* Ga2S3 (Cm), +1.6% uniaxial strain along [001]: rVV10 mean electron mass 0.29 electron masses